Simulation summary

At the rev-vdW-DF2 level, C2H4 adsorbate on the silicon-terminated (111) face of TiSi2 in the C54 structure shows a zero-point energy change on adsorption of 0.04 eV, a net Bader charge on the adsorbate of -1.12 e, a work function change on adsorption (one adsorbate per 1.36 nm²) of -0.39 eV and a highest harmonic wavenumber of the adsorbate of 3002 cm-1.
According to rev-vdW-DF2, Hacac adsorbed on Ni/Si-terminated NiSi(111) (Hacac: acetylacetone (enol)) has a zero-point energy change on adsorption of 0.01 eV, a net Bader charge on the adsorbate of -2.51 e, a work function change on adsorption (one adsorbate per 1.16 nm²) of -0.48 eV and a highest harmonic wavenumber of the adsorbate of 3629 cm-1.
At the rev-vdW-DF2 level, AlF3 adsorbed on Mo(321) shows a zero-point energy change on adsorption of 0.01 eV, a net Bader charge on the adsorbate of -0.57 e, a work function change on adsorption (one adsorbate per 1.11 nm²) of 0.57 eV and a highest harmonic wavenumber of the adsorbate of 766 cm-1.
According to rev-vdW-DF2, CH3CH2CH2CH3 on Al-terminated θ-CuAl2(001) has a zero-point energy change on adsorption of 0 eV, a net Bader charge on the adsorbate of -0.08 e, a work function change on adsorption (one adsorbate per 1.46 nm²) of -0.12 eV and a highest harmonic wavenumber of the adsorbate of 3000 cm-1.
At the rev-vdW-DF2 level, CH3CH(CH3)NCH2* on Al/Ni-terminated NiAl(110) shows a zero-point energy change on adsorption of 0.03 eV, a net Bader charge on the adsorbate of -1.11 e, a work function change on adsorption (one adsorbate per 0.94 nm²) of -0.65 eV and a highest harmonic wavenumber of the adsorbate of 3012 cm-1.
According to rev-vdW-DF2, Hacac adsorbed on Rh(211) (Hacac: acetylacetone (enol)) has a zero-point energy change on adsorption of 0 eV, a net Bader charge on the adsorbate of -0.24 e, a work function change on adsorption (one adsorbate per 1.07 nm²) of -0.53 eV and a highest harmonic wavenumber of the adsorbate of 3051 cm-1.
According to rev-vdW-DF2, adsorbed SiO on Si-terminated Mo3Si(110) has a zero-point energy change on adsorption of 0.05 eV, a net Bader charge on the adsorbate of -0.83 e, a work function change on adsorption (one adsorbate per 1.35 nm²) of 0.14 eV and a highest harmonic wavenumber of the adsorbate of 810 cm-1.
According to rev-vdW-DF2, SiCl2F2 adsorbed at the Si-terminated (011) face of MnP-structured RhSi, with axes b < a < c has a zero-point energy change on adsorption of 0.02 eV, a net Bader charge on the adsorbate of -0.05 e, a work function change on adsorption (one adsorbate per 1.58 nm²) of 0.03 eV and a highest harmonic wavenumber of the adsorbate of 940 cm-1.
At the rev-vdW-DF2 level, Al(C2H5)2Br adsorbed on Al-terminated γ-TiAl(110) (remark: some starts fell apart, so it may be short-lived) shows a zero-point energy change on adsorption of 0 eV, a net Bader charge on the adsorbate of -1.10 e, a work function change on adsorption (one adsorbate per 1.37 nm²) of 0.09 eV and a highest harmonic wavenumber of the adsorbate of 3000 cm-1.
At the rev-vdW-DF2 level, Ru(EtCp)(dmpd) adsorbed on Ru(0001) (dmpd: 2,4-dimethylpentadienyl) (remark: an adsorbed state has a lower form, perhaps behind a barrier) shows a zero-point energy change on adsorption of -0.1 eV, a net Bader charge on the adsorbate of 0.10 e, a work function change on adsorption (one adsorbate per 1.59 nm²) of -1.54 eV and a highest harmonic wavenumber of the adsorbate of 3145 cm-1.
At the rev-vdW-DF2 level, CH3CH(CH3)OH/W(110) shows a zero-point energy change on adsorption of 0.02 eV, a net Bader charge on the adsorbate of -0.02 e, a work function change on adsorption (one adsorbate per 1.14 nm²) of -0.93 eV and a highest harmonic wavenumber of the adsorbate of 3497 cm-1.
At the rev-vdW-DF2 level, adsorbed SiO on Si-terminated Mo5Si3(110) shows a zero-point energy change on adsorption of 0.05 eV, a net Bader charge on the adsorbate of -0.49 e, a work function change on adsorption (one adsorbate per 1.01 nm²) of -0.04 eV and a highest harmonic wavenumber of the adsorbate of 623 cm-1.
According to rev-vdW-DF2, MoOBr adsorbed on Si-terminated tetragonal MoSi2(112) has a zero-point energy change on adsorption of 0.05 eV, a net Bader charge on the adsorbate of -0.93 e, a work function change on adsorption (one adsorbate per 1.24 nm²) of 0.41 eV and a highest harmonic wavenumber of the adsorbate of 609 cm-1.
At the rev-vdW-DF2 level, PF3* on Al/Rh-terminated RhAl(110) shows a zero-point energy change on adsorption of 0.05 eV, a net Bader charge on the adsorbate of -0.03 e, a work function change on adsorption (one adsorbate per 1.01 nm²) of 0.13 eV and a highest harmonic wavenumber of the adsorbate of 813 cm-1.
According to rev-vdW-DF2, CO/Co(0001) has a zero-point energy change on adsorption of 0.04 eV, a net Bader charge on the adsorbate of -0.48 e, a work function change on adsorption (one adsorbate per 0.85 nm²) of 0.36 eV and a highest harmonic wavenumber of the adsorbate of 1730 cm-1.
At the rev-vdW-DF2 level, adsorbed Al(C2H5)Cl2 on Al-terminated Al3Ti(110) shows a zero-point energy change on adsorption of 0 eV, a net Bader charge on the adsorbate of -1.09 e, a work function change on adsorption (one adsorbate per 1.4 nm²) of 0.29 eV and a highest harmonic wavenumber of the adsorbate of 2967 cm-1.
According to rev-vdW-DF2, AlCp adsorbed on Al-terminated Al3Ta(110) has a zero-point energy change on adsorption of 0.01 eV, a work function change on adsorption (one adsorbate per 1.4 nm²) of -0.31 eV and a highest harmonic wavenumber of the adsorbate of 3128 cm-1.
According to rev-vdW-DF2, CH3CH(CH3)CH3 adsorbed on Al/Co-terminated CoAl(110) has a zero-point energy change on adsorption of -0.03 eV, a net Bader charge on the adsorbate of -0.04 e, a work function change on adsorption (one adsorbate per 0.91 nm²) of -0.45 eV and a highest harmonic wavenumber of the adsorbate of 2987 cm-1.
At the rev-vdW-DF2 level, ZrCl3 adsorbed on Si-terminated ZrSi2(021) (axes c < a < b) shows a zero-point energy change on adsorption of 0.03 eV, a net Bader charge on the adsorbate of -0.08 e, a work function change on adsorption (one adsorbate per 0.92 nm²) of 0.33 eV and a highest harmonic wavenumber of the adsorbate of 372 cm-1.
According to rev-vdW-DF2, Co(acac)3 adsorbed on Si-terminated CoSi2(111) (acac: acetylacetonate) has a zero-point energy change on adsorption of -0.02 eV, a net Bader charge on the adsorbate of -1.07 e, a work function change on adsorption (one adsorbate per 1.49 nm²) of -1.56 eV and a highest harmonic wavenumber of the adsorbate of 3118 cm-1.
According to rev-vdW-DF2, Al(N(CH3)2)2Br(ads) on aluminum/scandium-terminated Al3Sc(111) has a zero-point energy change on adsorption of 0.04 eV, a net Bader charge on the adsorbate of -0.74 e, a work function change on adsorption (one adsorbate per 1.16 nm²) of -0.24 eV and a highest harmonic wavenumber of the adsorbate of 3032 cm-1.